| compound | space group | case | method | remark | result |
|---|---|---|---|---|---|
| FeSnPb2O6 | R3 | - | rVV10 | - | D(E) averaged from about 0.4 eV below to about 0.4 eV above EF 0.362 states/eV per atom; spin polarization near the Fermi level -97.03 %; maximum site-projected spin moment 1.619 μB |
| Ni₄NbP₂ | P4₂/mnm | - | HSE | - | D(E) averaged from about 0.4 eV below to about 0.4 eV above EF 0.439 states/eV per atom |
| Bi₂Pd₄Ba | P4₂/mnm | Pb incorporated on the Bi sublattice, substituted fraction x = 1/8 | GGA-PBEsol | - | D(E) averaged from about 0.4 eV below to about 0.4 eV above EF 0.559 states/eV per atom |
| CuZr₄Mg | P4/mmm | Al incorporated on the Mg sublattice, substituted fraction x = 1/4 | GGA-PBEsol | - | D(E) averaged from about 0.4 eV below to about 0.4 eV above EF 0.859 states/eV per atom |
| Cr2Rh3 | I4/mmm | - | r²SCAN | - | D(E) averaged from about 0.4 eV below to about 0.4 eV above EF 0.984 states/eV per atom |
| TaHfS₂Se₂ | P3m1 | neutral Se-on-S antisite (next to 3 Ta), supercell size: 24 atoms | optB88-vdW | - | D(E) averaged from about 0.4 eV below to about 0.4 eV above EF 0.345 states/eV per atom |
| SnPt₅Sb | P4/mmm | Si incorporated on the Sb sublattice, substituted fraction x = 1/4 | GGA-PBEsol | - | D(E) averaged from about 0.4 eV below to about 0.4 eV above EF 0.338 states/eV per atom |
| W₃TaN₄ | Pmm2 | neutral Ta vacancy, supercell size: 32 atoms | r²SCAN+D3(BJ)-ATM+SOC | - | D(E) averaged from about 0.4 eV below to about 0.4 eV above EF 0.388 states/eV per atom |
| In₂Au₃Sb | C2/m | neutral H in an interstitial position, supercell size: 36 atoms | v2-sregTM | doubtful | D(E) averaged from about 0.4 eV below to about 0.4 eV above EF 0.372 states/eV per atom |
| PtCo₂V | P4/mmm | Cu incorporated on the Co sublattice, substituted fraction x = 1/16 | r²SCAN | doubtful | D(E) averaged from about 0.4 eV below to about 0.4 eV above EF 0.716 states/eV per atom; spin polarization near the Fermi level -77.15 %; net spin magnetisation per cell 5.172 μB; maximum site-projected spin moment 1.735 μB |
| CaCuO2 | P4/mmm | N substituting for O, 1 in 16 | optPBE-vdW | - | D(E) averaged from about 0.4 eV below to about 0.4 eV above EF 0.321 states/eV per atom |
| In₃Pt₂ | P3̄m1 | Au incorporated on the In sublattice (11-fold site), substituted fraction x = 1/18 | OFR2 | - | D(E) averaged from about 0.4 eV below to about 0.4 eV above EF 0.259 states/eV per atom |
| ZnIr₂Hf | Fm3̄m | Al incorporated on the Zn sublattice, substituted fraction x = 1/8 | HSE | doubtful | D(E) averaged from about 0.4 eV below to about 0.4 eV above EF 0.259 states/eV per atom |
| Ti4GaN2 | Cmcm | Al substituting for Ga, 1 in 6 | HSE | - | D(E) averaged from about 0.4 eV below to about 0.4 eV above EF 0.337 states/eV per atom |
| SnRh₅YP₂ | P4/mmm | Ga incorporated on the Sn sublattice, substituted fraction x = 1/4 | SG4 | - | D(E) averaged from about 0.4 eV below to about 0.4 eV above EF 0.477 states/eV per atom |
| SrPt4Ge12 | Im-3 | Si substituting for Ge, 1 in 24 | r²SCAN | - | D(E) averaged from about 0.4 eV below to about 0.4 eV above EF 0.474 states/eV per atom |
| In₃Cu₂Ti₃ | P6̄2m | - | HSE | - | D(E) averaged from about 0.4 eV below to about 0.4 eV above EF 0.406 states/eV per atom; spin polarization near the Fermi level -48.63 %; maximum site-projected spin moment 0.313 μB |
| Ti3Zn2N | P4132 | neutral H interstitial, 24-atom cell | LDA | - | D(E) averaged from about 0.4 eV below to about 0.4 eV above EF 0.854 states/eV per atom |
| CoRuVMg | F4̄3m | neutral Ru-on-Mg antisite, supercell size: 32 atoms | MVS | doubtful | D(E) averaged from about 0.4 eV below to about 0.4 eV above EF 0.578 states/eV per atom; spin polarization near the Fermi level 10.25 %; net spin magnetisation per cell 5.276 μB; maximum site-projected spin moment 1.448 μB |
| KCuF₃ (potassium copper fluoride) | Pm3̄m | Li incorporated on the Cu sublattice, substituted fraction x = 1/7 | HSE | - | D(E) averaged from about 0.4 eV below to about 0.4 eV above EF 0.205 states/eV per atom |
| Ag₂Pd₅ | C2/c | Pb incorporated on the Ag sublattice, Pb doping level: 12.5% | HSE | - | D(E) averaged from about 0.4 eV below to about 0.4 eV above EF 0.786 states/eV per atom |
| Cu₄KS₃ | P4/mmm | Ba incorporated on the K sublattice, substituted fraction x = 1/4 | BLYP | - | D(E) averaged from about 0.4 eV below to about 0.4 eV above EF 0.427 states/eV per atom |
| AgRh₃Ba₈ | R3̄m | - | r²SCAN | - | D(E) averaged from about 0.4 eV below to about 0.4 eV above EF 0.617 states/eV per atom |
| α-molybdenum diboride | - | - | MS1 | - | D(E) averaged from about 0.4 eV below to about 0.4 eV above EF 0.478 states/eV per atom |
| CoZrSi₂ | Immm | Hf incorporated on the Zr sublattice (14-fold site), substituted fraction x = 1/8 | HSE | - | D(E) averaged from about 0.4 eV below to about 0.4 eV above EF 0.259 states/eV per atom |
| GaCu₃Cd₂ | P6₃/mmc | - | HSE | doubtful | D(E) averaged from about 0.4 eV below to about 0.4 eV above EF 0.153 states/eV per atom |
| Cu₅Pd₅Y₂ | Pmmm | Sr incorporated on the Y sublattice (18-fold site), substituted fraction x = 1/4 | r²SCAN | - | D(E) averaged from about 0.4 eV below to about 0.4 eV above EF 0.301 states/eV per atom |
| MoLa₄SeS₂Te₈ | Cm | - | mBEEF | doubtful | D(E) averaged from about 0.4 eV below to about 0.4 eV above EF 0.374 states/eV per atom |
| BiSn₂Pt₉ | P4/mmm | neutral Bi-on-Pt antisite (site 4 of 4), supercell size: 24 atoms | GGA-PBEsol | - | D(E) averaged from about 0.4 eV below to about 0.4 eV above EF 0.542 states/eV per atom |
| CoTaGe | Pnma | - | LAK | - | D(E) averaged from about 0.4 eV below to about 0.4 eV above EF 0.423 states/eV per atom |
| InZn₃Hf₂ | Fmmm | - | GGA-PBEsol | - | D(E) averaged from about 0.4 eV below to about 0.4 eV above EF 0.485 states/eV per atom |
| Sc4Pt2PdCu | R-3m | - | r²SCAN+SOC | - | D(E) averaged from about 0.4 eV below to about 0.4 eV above EF 0.583 states/eV per atom |